According to EAM (force field), Cu₈Pt in I4/mmm, #139 has a compression modulus of 130 GPa. At the rev-vdW-DF2 level, tin in Pm-3m, #221 shows a compression modulus of 42 GPa. In experiments on Sn (I41/amd), the bulk modulus is 52 GPa.